Computed values

Crystal  Space group  System  Method  Remark  Result
Ta6Nb  R-3  neutral Ta-on-Nb antisite, 35-atom cell  HSE06  -  electronic DOS in a window of about ±0.4 eV centered on the Fermi energy 1.100 states/eV per atom
monoclinic silver tin selenide Ag4Sn2Se5  No. 12  Bi_Sn, 1 of 6 replaced  HSE06  -  electronic DOS in a window of about ±0.4 eV centered on the Fermi energy 0.363 states/eV per atom
monoclinic silver aluminum telluride Ag2AlTe3  No. 9  neutral Ag_Al, supercell of 36 atoms  r2SCAN  -  electronic DOS in a window of about ±0.4 eV centered on the Fermi energy 0.506 states/eV per atom
iron nickel telluride FeNiTe  -  two-dimensional crystal  HSE06  doubtful: the cell's symmetry or starting geometry may have kept it from a lower structure  electronic DOS in a window of about ±0.4 eV centered on the Fermi energy 0.322 states/eV per atom; spin polarization near E_F -33.02 %; largest on-site spin moment 3.328 μB
monoclinic iron palladium antimonide Fe2Pd8Sb  No. 12  -  PBEsol  -  electronic DOS in a window of about ±0.4 eV centered on the Fermi energy 0.726 states/eV per atom; spin polarization near E_F -45.36 %; modulus of rigidity (Hill average) 55.02 GPa; isotropic Young's modulus in the Voigt–Reuss–Hill (VRH) scheme 150.0 GPa; largest on-site spin moment 3.220 μB; Hill-averaged Poisson ratio 0.363
Hf2Ta2AlC3  P63/mmc  Zr substituting for Hf, 25% Zr  r2SCAN+SOC  -  electronic DOS in a window of about ±0.4 eV centered on the Fermi energy 0.245 states/eV per atom
tetragonal Mg-Au-Ag compound Mg2AuAg  No. 123  -  HSE12s  -  electronic DOS in a window of about ±0.4 eV centered on the Fermi energy 0.248 states/eV per atom
tetragonal Pd-Cu-Bi compound Pd9CuBi2  No. 123  Pb_Bi, 1 of 4 replaced  r2SCAN  -  electronic DOS in a window of about ±0.4 eV centered on the Fermi energy 0.686 states/eV per atom